We ran r²SCAN on monoclinic BaTiS₃ (barium titanium sulfide) (C2/m, no. 12) and found that its mean distance d_avg of the 6 nearest atoms from the Ti site is 2.428 angstrom.